DFT results

When UAs (Fm-3m) is measured, the band gap is 0 eV (a metal, no gap). HSEsol predicts that cubic UAs (space group Pm-3m) has a calculated electronic band gap of 0.00 eV.

r2SCAN predicts that W incorporated on the Hf sublattice in cotunnite HfO2 (space group Pnma) (1 in every 8 substituted) (remark: doubtful) has a maximum spin magnetic moment on a single atom of 1.022 μB.

LDA gives the (010) surface plane of orthorhombic CaAuInGa (space group Cmc21) (15.8 Å thin film) a calculated electronic band gap of 0.00 eV.

LDA predicts that a neutral C antisite on the Si site (next to 1 C) in orthorhombic Si3CGe2 (space group C2221) (24-atom supercell, referenced to the pure elements) (remark: doubtful: it includes the strain energy of another functional's geometry) has a formation enthalpy of 2.92 eV.

r2SCAN predicts that a neutral Sc vacancy (site 1 of 3) in Y3Sc4InN8 (space group P-4m2) (32-atom cell) has a mean outward relaxation of the nearest neighbours around the defect of 0.205 Å and a maximum displacement of a host atom from its unrelaxed position of 0.228 Å.

HSE06 predicts that the (001) surface plane of orthorhombic LaSn (space group Cmcm) (13.2 Å thin film) (remark: doubtful: it includes the strain energy of another functional's geometry) has a specific surface energy of 0.83 J/m^2.

r2SCAN gives the (0001) surface plane of hexagonal VRu3 (space group P63/mmc) (4.2 Å thin film) a workfunction of 4.70 eV.

PBEsol predicts that the (100) surface of YTaGe (space group P4/nmm) (8.0 Å film) has a specific surface energy of 1.95 J/m^2.